With r2SCAN+rVV10, we obtain for V₃Tc₂MnRu₂ (Fmmm) a ΔHf of -0.3 eV atom⁻¹.
Calculations on SrCuCrF₆ (P3̄1c) with r2SCAN+U yield a ΔHf of -3.0 eV atom⁻¹.